First-principles data

When Rh9Ga5 (space group C2/m) is calculated with DFT (PBE), the net spin moment is 0.00 μ_B/atom.